We ran DFT (LDA) on a neutral Si vacancy (site 3 of 4) in Si4CGe3 (R3m) (32-atom cell, from the pure elements) (remark: doubtful: it includes the strain energy of another functional's geometry) and found that its E_f is 1.49 eV. We ran MACE-MPA-0+D3(BJ) (machine-learned potential) on a neutral Ga-on-P antisite (Ga_{P}) (site 2 of 5) in Ga₄Al₂P₅As (Pmm2) (48-atom simulation cell, with respect to the elemental phases) and found that its E_f is 1.57 eV. When a neutral Cu vacancy defect (Vac_{Cu}) (site 2 of 3) in AgCu₇O₄ (R-3m) (24-atom simulation cell, with respect to the elemental phases) is calculated with DFT-r2SCAN, the E_f is 0.78 eV. We ran DFT-r2SCAN on a neutral Sb interstitial in Zr4GeSb7 (Pm) (24-atom cell, from the pure elements) and found that its E_f is 5.61 eV.